Calculated properties

VF$_4$ in P2$_1$/c, F 1s core level; HSE06; VBM-referenced binding energy (BE) 680.66 eV
GeAsS in Pnna, electrons; HSE06 + SOC; Seebeck coefficient (1e+18 cm⁻³ doping, 600 K) -652 uV/K; Seebeck coefficient (1e+19 cm⁻³ doping, 600 K) -454 uV/K; Seebeck coefficient (1e+20 cm⁻³ doping, 600 K) -263 uV/K; Seebeck coefficient (1e+21 cm⁻³ doping, 600 K) -99 uV/K
rock salt HoN; r2SCAN; optical dielectric constant 10.5; ionic dielectric constant ε$_{ion}$ 91.2; RI 3.24; optical birefringence 0.000; optical reflectivity at photon energies below E$_g$ 0.279; electronic contribution to the polarizability 5.18 Å³ per formula unit
La$_2$SrO$_4$ in Cmcm, p-type transport; r2SCAN + SOC; peak thermoelectric power factor per relaxation time at 300 K 27 ×10¹⁰ W/(m K² s); peak thermoelectric power factor per relaxation time at 600 K 43 ×10¹⁰ W/(m K² s); peak thermoelectric power factor per relaxation time at 900 K 47 ×10¹⁰ W/(m K² s)